Relaxed structures from a DFT study of Bi on Ge's site at the Lomer edge dislocation in Ge (Fd-3m)

They can include metastable forms and reference structures, such as a clean host or a free molecule. Learned potentials proposed many of the starting structures, and made any amorphous part.

The defect in the dipole's cell (BiGe559, charge +1), relaxed in r2SCAN:
560
Lattice="19.962 -20.1924 -2.0262 19.9653 20.1924 1.9898 0 0 16.0607" pbc="T T T"
Ge 20.055 -18.033 -0.016
Ge 22.158 -16.59 -0.02
Ge 18.187 -16.536 -0.012
Ge 20.489 -12.27 -0.017
Ge 24.498 -12.275 -0.023
Ge 16.585 -12.212 -0.013
Ge 12.657 -12.088 -0.011
Ge 26.567 -10.854 -0.024
Ge 10.644 -10.764 -0.01
Ge 14.66 -10.766 -0.013
Ge 18.557 -10.794 -0.015
Ge 22.498 -10.822 -0.021
Ge 8.649 -6.775 -0.008
Ge 12.64 -6.774 -0.012
Ge 16.514 -6.611 -0.013
Ge 20.385 -6.496 -0.019
Ge 24.414 -6.461 -0.021
Ge 28.527 -6.343 -0.013
Ge 32.691 -6.343 -0.016
Ge 10.644 -5.476 -0.009
Ge 6.786 -5.266 -0.008
Ge 14.504 -5.267 -0.011
Ge 18.348 -5.058 -0.016
Ge 22.324 -5.036 -0.018
Ge 26.381 -4.962 -0.011
Ge 34.837 -4.962 -0.02
Ge 9.4 -1.313 -0.009
Ge 11.89 -1.314 -0.009
Ge 5.643 -0.823 -0.003
Ge 15.646 -0.823 -0.014
Ge 1.619 -0.746 0
Ge 19.671 -0.747 -0.015
Ge 23.703 -0.691 -0.014
Ge 37.517 -0.689 -0.029
Ge 27.762 -0.501 0.022
Ge 33.459 -0.501 0.013
Ge 30.609 -4.88 0.105
Ge 19.69 -19.443 1.99
Ge 22.335 -15.157 1.988
Ge 18.361 -15.124 1.996
Ge 20.398 -13.694 1.991
Ge 24.425 -13.741 1.984
Ge 16.517 -13.582 1.994
Ge 10.644 -9.429 1.998
Ge 14.659 -9.426 1.994
Ge 18.555 -9.401 1.992
Ge 22.494 -9.371 1.987
Ge 26.559 -9.357 1.989
Ge 30.609 -9.343 1.982
Ge 8.632 -8.104 2
Ge 12.656 -8.104 1.996
Ge 16.584 -7.981 1.994
Ge 20.483 -7.922 1.99
Ge 24.494 -7.925 1.988
Ge 28.571 -7.848 1.996
Ge 10.644 -4.176 1.998
Ge 6.873 -3.906 2
Ge 14.417 -3.906 1.997
Ge 18.165 -3.642 1.991
Ge 22.143 -3.602 1.989
Ge 26.249 -3.496 1.99
Ge 34.969 -3.496 1.983
Ge 30.611 -3.231 2.011
Ge 8.873 -2.6 1.998
Ge 12.416 -2.602 1.999
Ge 5.197 -2.22 2.003
Ge 16.092 -2.219 1.994
Ge 20.039 -2.154 1.991
Ge 24.054 -2.109 1.99
Ge 37.163 -2.109 1.975
Ge 28.215 -1.971 1.987
Ge 33.003 -1.97 1.979
Ge 8.277 1.969 2.002
Ge 13.014 1.969 1.995
Ge 4.111 2.112 2.006
Ge 17.18 2.112 1.992
Ge 21.2 2.158 1.991
Ge 25.134 2.242 2.001
Ge 36.084 2.243 1.99
Ge 28.837 2.603 1.982
Ge 32.381 2.603 1.98
Ge 10.644 3.238 1.999
Ge 6.307 3.495 2.002
Ge 14.983 3.494 1.996
Ge 19.095 3.602 1.992
Ge 23.066 3.657 1.994
Ge 26.832 3.907 1.983
Ge 34.385 3.907 1.979
Ge 30.609 4.178 1.981
Ge 8.619 7.822 2
Ge 12.673 7.822 1.998
Ge 16.757 7.917 1.994
Ge 20.766 7.922 1.99
Ge 24.668 7.981 1.985
Ge 28.598 8.103 1.982
Ge 10.646 9.327 2.001
Ge 14.687 9.338 1.997
Ge 18.756 9.37 1.993
Ge 22.696 9.4 1.986
Ge 26.593 9.425 1.983
Ge 24.741 13.582 1.984
Ge 16.843 13.731 1.996
Ge 20.869 13.697 1.99
Ge 22.906 15.134 1.987
Ge 18.931 15.158 1.992
Ge 20.051 -18.035 3.997
Ge 22.155 -16.592 3.993
Ge 18.175 -16.547 3.997
Ge 20.49 -12.268 3.997
Ge 24.496 -12.277 3.993
Ge 16.584 -12.211 4.002
Ge 12.657 -12.086 4.004
Ge 26.564 -10.857 3.994
Ge 10.644 -10.763 4.005
Ge 14.66 -10.765 4.002
Ge 18.557 -10.794 4
Ge 22.498 -10.821 3.994
Ge 8.648 -6.775 4.007
Ge 12.64 -6.774 4.004
Ge 16.515 -6.611 4.002
Ge 20.388 -6.494 3.996
Ge 24.42 -6.455 3.993
Ge 28.554 -6.31 3.991
Ge 32.665 -6.31 3.989
Ge 10.643 -5.476 4.006
Ge 6.785 -5.266 4.007
Ge 14.504 -5.267 4.004
Ge 18.35 -5.059 3.999
Ge 22.328 -5.036 3.996
Ge 26.393 -4.961 3.994
Ge 34.824 -4.961 3.987
Ge 30.609 -4.779 4.003
Ge 9.399 -1.313 4.006
Ge 11.89 -1.313 4.006
Ge 5.64 -0.823 4.011
Ge 15.648 -0.823 4.001
Ge 1.611 -0.746 4.013
Ge 19.679 -0.746 3.999
Ge 23.719 -0.692 3.998
Ge 37.501 -0.69 3.982
Ge 27.823 -0.55 3.994
Ge 33.396 -0.549 3.987
Ge 7.867 0.553 4.009
Ge 13.421 0.554 4.002
Ge 3.765 0.694 4.013
Ge 17.523 0.695 3.999
Ge 21.563 0.749 3.996
Ge 25.591 0.827 3.994
Ge 35.627 0.828 3.982
Ge 29.363 1.312 3.988
Ge 31.856 1.311 3.986
Ge 10.646 4.773 4.006
Ge 6.437 4.956 4.01
Ge 14.855 4.956 4.003
Ge 18.919 5.035 3.999
Ge 22.893 5.067 4
Ge 26.748 5.268 3.991
Ge 34.47 5.268 3.986
Ge 30.61 5.477 3.989
Ge 8.594 6.304 4.008
Ge 12.696 6.304 4.005
Ge 16.827 6.451 4.002
Ge 20.856 6.498 4
Ge 24.736 6.611 3.992
Ge 28.612 6.774 3.991
Ge 32.607 6.775 3.987
Ge 14.696 10.835 4.009
Ge 18.761 10.82 4.001
Ge 22.699 10.793 3.994
Ge 26.595 10.765 3.991
Ge 24.671 12.212 3.992
Ge 12.683 12.344 4.02
Ge 16.76 12.267 4.005
Ge 20.77 12.271 3.997
Ge 19.113 16.591 4
Ge 23.09 16.55 3.996
Ge 21.215 18.038 3.996
Ge 19.69 -19.443 6.004
Ge 22.333 -15.159 6.001
Ge 18.361 -15.125 6.001
Ge 20.397 -13.695 6.001
Ge 24.422 -13.744 5.998
Ge 16.517 -13.582 6.008
Ge 10.644 -9.428 6.013
Ge 14.659 -9.426 6.01
Ge 18.556 -9.4 6.007
Ge 22.496 -9.37 6.001
Ge 26.566 -9.348 5.997
Ge 30.609 -9.338 5.995
Ge 8.632 -8.104 6.015
Ge 12.655 -8.104 6.012
Ge 16.584 -7.981 6.009
Ge 20.484 -7.921 6.004
Ge 24.497 -7.923 6
Ge 28.58 -7.832 5.996
Ge 10.644 -4.175 6.013
Ge 6.872 -3.906 6.015
Ge 14.418 -3.906 6.011
Ge 18.167 -3.642 6.005
Ge 22.148 -3.601 6.002
Ge 26.262 -3.494 5.998
Ge 34.957 -3.495 5.991
Ge 30.61 -3.233 5.995
Ge 8.873 -2.6 6.013
Ge 12.416 -2.602 6.013
Ge 5.195 -2.22 6.018
Ge 16.094 -2.22 6.008
Ge 20.042 -2.155 6.006
Ge 24.063 -2.112 6.003
Ge 37.154 -2.111 5.987
Ge 28.232 -1.97 5.998
Ge 32.986 -1.97 5.991
Ge 8.276 1.969 6.016
Ge 13.014 1.969 6.01
Ge 4.109 2.111 6.02
Ge 17.182 2.112 6.006
Ge 21.203 2.157 6.003
Ge 25.153 2.223 6.001
Ge 36.066 2.225 5.989
Ge 28.836 2.6 5.996
Ge 32.382 2.599 5.994
Ge 10.644 3.236 6.013
Ge 6.305 3.494 6.016
Ge 14.984 3.493 6.01
Ge 19.097 3.6 6.006
Ge 23.078 3.644 6.003
Ge 26.833 3.905 5.997
Ge 34.384 3.905 5.993
Ge 30.609 4.173 5.995
Ge 8.62 7.823 6.016
Ge 12.673 7.822 6.013
Ge 16.758 7.915 6.011
Ge 20.765 7.925 6.004
Ge 24.67 7.981 6
Ge 28.598 8.105 5.997
Ge 10.646 9.329 6.016
Ge 14.689 9.334 6.015
Ge 18.755 9.371 6.008
Ge 22.697 9.4 6.001
Ge 26.593 9.427 5.999
Ge 24.74 13.582 5.999
Ge 16.836 13.736 6.01
Ge 20.866 13.699 6.005
Ge 22.903 15.133 6.002
Ge 18.925 15.157 6.006
Ge 20.054 -18.033 8.01
Ge 22.157 -16.591 8.009
Ge 18.187 -16.536 8.007
Ge 20.488 -12.271 8.01
Ge 24.496 -12.277 8.004
Ge 16.585 -12.212 8.015
Ge 12.657 -12.089 8.018
Ge 26.564 -10.858 8
Ge 10.644 -10.764 8.021
Ge 14.66 -10.766 8.017
Ge 18.557 -10.794 8.014
Ge 22.497 -10.823 8.007
Ge 8.648 -6.775 8.023
Ge 12.64 -6.774 8.019
Ge 16.515 -6.611 8.017
Ge 20.388 -6.494 8.011
Ge 24.42 -6.455 8.006
Ge 28.554 -6.31 8.001
Ge 32.665 -6.311 7.998
Ge 10.643 -5.476 8.021
Ge 6.785 -5.266 8.022
Ge 14.504 -5.267 8.019
Ge 18.35 -5.059 8.013
Ge 22.328 -5.036 8.009
Ge 26.393 -4.961 8.003
Ge 34.824 -4.961 7.995
Ge 30.609 -4.778 7.986
Ge 9.399 -1.313 8.021
Ge 11.89 -1.314 8.02
Ge 5.64 -0.823 8.026
Ge 15.649 -0.823 8.015
Ge 1.611 -0.746 8.027
Ge 19.679 -0.747 8.012
Ge 23.719 -0.691 8.008
Ge 37.501 -0.69 7.992
Ge 27.824 -0.55 8.003
Ge 33.396 -0.549 7.996
Ge 7.867 0.554 8.024
Ge 13.421 0.554 8.017
Ge 3.765 0.694 8.027
Ge 17.523 0.694 8.014
Ge 21.563 0.749 8.01
Ge 25.592 0.827 8.008
Ge 35.628 0.828 7.996
Ge 29.363 1.312 8.004
Ge 31.856 1.311 8.003
Ge 10.645 4.771 8.021
Ge 6.436 4.955 8.024
Ge 14.855 4.955 8.017
Ge 18.921 5.033 8.013
Ge 22.893 5.067 8.005
Ge 26.748 5.268 8.004
Ge 34.47 5.267 8
Ge 30.61 5.477 8.001
Ge 8.594 6.304 8.022
Ge 12.696 6.303 8.019
Ge 16.829 6.447 8.016
Ge 20.856 6.498 8.009
Ge 24.736 6.611 8.006
Ge 28.612 6.774 8.003
Ge 32.607 6.775 8
Ge 14.69 10.844 8.018
Ge 18.759 10.822 8.015
Ge 22.698 10.794 8.008
Ge 26.594 10.766 8.006
Ge 24.67 12.212 8.007
Ge 16.757 12.269 8.016
Ge 20.769 12.272 8.011
Ge 12.674 12.36 8.02
Ge 19.107 16.592 8.013
Ge 23.088 16.551 8.01
Ge 21.211 18.038 8.01
Ge 19.7 -19.44 10.018
Ge 22.336 -15.158 10.016
Ge 18.361 -15.125 10.019
Ge 20.398 -13.695 10.018
Ge 24.425 -13.741 10.013
Ge 16.518 -13.581 10.024
Ge 10.644 -9.429 10.028
Ge 14.659 -9.427 10.024
Ge 18.555 -9.401 10.022
Ge 22.493 -9.372 10.015
Ge 26.559 -9.358 10.006
Ge 30.609 -9.344 10.007
Ge 8.632 -8.105 10.03
Ge 12.655 -8.104 10.026
Ge 16.584 -7.981 10.024
Ge 20.483 -7.922 10.018
Ge 24.494 -7.926 10.01
Ge 28.571 -7.848 9.996
Ge 10.644 -4.175 10.028
Ge 6.873 -3.906 10.03
Ge 14.417 -3.906 10.026
Ge 18.164 -3.642 10.02
Ge 22.142 -3.602 10.016
Ge 26.249 -3.495 10.006
Ge 34.969 -3.496 9.999
Ge 30.61 -3.231 9.978
Ge 8.873 -2.6 10.028
Ge 12.416 -2.602 10.028
Ge 5.197 -2.22 10.033
Ge 16.092 -2.219 10.023
Ge 20.039 -2.154 10.02
Ge 24.054 -2.11 10.015
Ge 37.163 -2.109 9.999
Ge 28.215 -1.97 10.01
Ge 33.003 -1.97 10.003
Ge 8.277 1.969 10.031
Ge 13.013 1.969 10.025
Ge 4.111 2.112 10.034
Ge 17.18 2.112 10.021
Ge 21.2 2.158 10.016
Ge 25.134 2.242 10
Ge 36.084 2.243 9.989
Ge 28.837 2.604 10.01
Ge 32.381 2.602 10.009
Ge 10.644 3.237 10.028
Ge 6.306 3.494 10.031
Ge 14.983 3.494 10.025
Ge 19.096 3.601 10.021
Ge 23.066 3.657 10.012
Ge 26.832 3.907 10.011
Ge 34.385 3.907 10.007
Ge 30.609 4.178 10.009
Ge 8.62 7.822 10.028
Ge 12.673 7.822 10.026
Ge 16.758 7.915 10.022
Ge 20.767 7.922 10.018
Ge 24.669 7.981 10.014
Ge 28.598 8.103 10.012
Ge 10.646 9.329 10.026
Ge 14.689 9.334 10.021
Ge 18.756 9.369 10.021
Ge 22.696 9.4 10.015
Ge 26.593 9.425 10.013
Ge 24.74 13.583 10.014
Ge 16.836 13.737 10.023
Ge 20.866 13.699 10.019
Ge 22.903 15.134 10.017
Ge 18.925 15.157 10.019
Ge 30.609 -4.88 11.885
Ge 20.055 -18.033 12.027
Ge 22.158 -16.59 12.024
Ge 18.185 -16.537 12.028
Ge 20.489 -12.27 12.027
Ge 24.498 -12.275 12.022
Ge 16.585 -12.212 12.031
Ge 12.657 -12.088 12.034
Ge 26.567 -10.854 12.018
Ge 10.644 -10.765 12.036
Ge 14.661 -10.765 12.032
Ge 18.558 -10.794 12.03
Ge 22.498 -10.822 12.023
Ge 8.648 -6.776 12.037
Ge 12.64 -6.775 12.034
Ge 16.513 -6.612 12.032
Ge 20.385 -6.496 12.026
Ge 24.413 -6.462 12.019
Ge 28.528 -6.343 12.005
Ge 32.692 -6.344 12.003
Ge 10.643 -5.476 12.035
Ge 6.785 -5.266 12.037
Ge 14.503 -5.267 12.033
Ge 18.348 -5.059 12.028
Ge 22.323 -5.036 12.023
Ge 26.381 -4.963 12.008
Ge 34.837 -4.963 12.001
Ge 9.4 -1.313 12.035
Ge 11.89 -1.314 12.035
Ge 5.643 -0.823 12.04
Ge 15.646 -0.823 12.03
Ge 1.618 -0.746 12.041
Ge 19.671 -0.746 12.027
Ge 23.702 -0.691 12.02
Ge 37.516 -0.689 12.004
Ge 27.761 -0.502 11.976
Ge 33.458 -0.501 11.969
Ge 7.868 0.555 12.039
Ge 13.42 0.555 12.032
Ge 3.769 0.695 12.042
Ge 17.519 0.696 12.028
Ge 21.553 0.752 12.025
Ge 25.549 0.858 12.008
Ge 35.669 0.86 11.996
Ge 29.358 1.313 12.02
Ge 31.86 1.312 12.018
Ge 10.646 4.773 12.036
Ge 6.437 4.956 12.039
Ge 14.855 4.955 12.032
Ge 18.919 5.035 12.028
Ge 22.893 5.066 12.024
Ge 26.746 5.268 12.019
Ge 34.472 5.268 12.015
Ge 30.61 5.477 12.017
Ge 8.594 6.305 12.036
Ge 12.696 6.304 12.034
Ge 16.827 6.451 12.031
Ge 20.855 6.498 12.027
Ge 24.734 6.612 12.022
Ge 28.612 6.774 12.02
Ge 32.607 6.775 12.016
Ge 14.697 10.834 12.027
Ge 18.762 10.819 12.028
Ge 22.699 10.793 12.023
Ge 26.594 10.765 12.021
Ge 24.67 12.212 12.021
Ge 12.683 12.344 12.019
Ge 16.76 12.266 12.027
Ge 20.77 12.271 12.025
Ge 19.113 16.591 12.027
Ge 23.09 16.551 12.025
Ge 21.215 18.038 12.025
Ge 19.7 -19.439 14.037
Ge 22.336 -15.158 14.033
Ge 18.361 -15.125 14.038
Ge 20.398 -13.695 14.034
Ge 24.425 -13.741 14.029
Ge 16.518 -13.581 14.04
Ge 10.644 -9.429 14.043
Ge 14.66 -9.427 14.04
Ge 18.556 -9.401 14.038
Ge 22.494 -9.372 14.032
Ge 26.563 -9.352 14.028
Ge 30.609 -9.348 14.025
Ge 8.632 -8.105 14.045
Ge 12.656 -8.104 14.042
Ge 16.584 -7.981 14.04
Ge 20.484 -7.921 14.035
Ge 24.495 -7.924 14.03
Ge 28.58 -7.844 14.026
Ge 10.644 -4.177 14.043
Ge 6.877 -3.907 14.045
Ge 14.413 -3.908 14.042
Ge 18.153 -3.645 14.036
Ge 22.115 -3.607 14.032
Ge 26.171 -3.526 14.029
Ge 35.049 -3.524 14.021
Bi 30.609 -3.115 14.025
Ge 8.875 -2.599 14.043
Ge 12.414 -2.601 14.043
Ge 5.203 -2.218 14.048
Ge 16.086 -2.218 14.038
Ge 20.024 -2.152 14.036
Ge 24.015 -2.104 14.033
Ge 37.203 -2.102 14.017
Ge 27.964 -1.845 14.029
Ge 33.253 -1.846 14.021
Ge 8.277 1.969 14.047
Ge 13.013 1.969 14.04
Ge 17.18 2.112 14.037
Ge 21.199 2.158 14.034
Ge 25.138 2.237 14.031
Ge 36.08 2.239 14.02
Ge 28.835 2.604 14.026
Ge 32.383 2.601 14.025
Ge 10.644 3.238 14.044
Ge 6.307 3.495 14.047
Ge 14.982 3.494 14.041
Ge 19.094 3.602 14.037
Ge 23.068 3.654 14.033
Ge 26.831 3.908 14.027
Ge 34.386 3.908 14.023
Ge 30.61 4.176 14.025
Ge 8.619 7.822 14.044
Ge 12.673 7.822 14.042
Ge 16.757 7.917 14.039
Ge 20.766 7.923 14.034
Ge 24.668 7.981 14.03
Ge 28.597 8.104 14.027
Ge 10.646 9.327 14.041
Ge 14.687 9.337 14.04
Ge 18.755 9.37 14.037
Ge 22.696 9.4 14.031
Ge 26.593 9.426 14.029
Ge 24.741 13.581 14.029
Ge 16.843 13.73 14.036
Ge 20.869 13.697 14.034
Ge 22.906 15.134 14.031
Ge 18.93 15.158 14.034
Ge 4.111 2.112 14.051
Ge 13.421 0.555 16.048
Ge 17.52 0.696 16.045
Ge 21.553 0.752 16.043
Ge 35.669 0.86 16.043
Ge 29.359 1.313 16.033
Ge 31.861 1.312 16.031
Ge 14.855 4.956 16.048
Ge 18.919 5.035 16.045
Ge 22.893 5.066 16.042
Ge 26.746 5.268 16.037
Ge 34.472 5.268 16.032
Ge 30.61 5.477 16.033
Ge 12.696 6.304 16.05
Ge 16.827 6.451 16.047
Ge 20.855 6.498 16.043
Ge 24.734 6.612 16.037
Ge 28.611 6.774 16.035
Ge 32.607 6.775 16.031
Ge 14.693 10.84 16.049
Ge 18.761 10.82 16.045
Ge 22.699 10.793 16.039
Ge 26.594 10.765 16.037
Ge 24.67 12.212 16.037
Ge 12.674 12.348 16.05
Ge 16.759 12.268 16.047
Ge 20.77 12.272 16.042
Ge 23.101 16.548 16.04
Ge 19.14 16.587 16.044
Ge 21.23 18.041 16.04
Ge 7.869 0.555 16.055
Ge 3.77 0.695 16.059
Ge 25.55 0.858 16.054
Ge 10.646 4.773 16.052
Ge 6.437 4.956 16.055
Ge 8.594 6.305 16.053
